gaseous Sn(vinyl)4, name: tetravinyltin | G0W0@ωB97X-D3(BJ)//ωB97X-D3(BJ) | E_B of occupied level 1 (numbered from the HOMO, degenerate levels grouped): 9.8 eV
gaseous SbCl3(thf), name: trichloro(tetrahydrofuran)antimony | G0W0@ωB97X-D3(BJ)//ωB97X-D3(BJ) | E_B of occupied level 1 (numbered from the HOMO, degenerate levels grouped): 10.0 eV